DFT results

At the DFT-r2SCAN level, a (0001) slab of tin tantalum sulfide (SnTaS2) in P63/mmc, hexagonal (remark: on the Sn side of (0001), next to Sn) shows an activation barrier Ea for H2O(ads) dissociation calculated with the r2SCAN functional of 1.43 eV, a r2SCAN E_act for surface dissociation of H2O (gas-phase initial state) of 1.37 eV, an energy of dissociatively adsorbed H2O with adjacent fragments, using the r²SCAN functional of 0.88 eV and a TS energy for H2O bond scission calculated with the r2SCAN meta-GGA of 1.369 eV.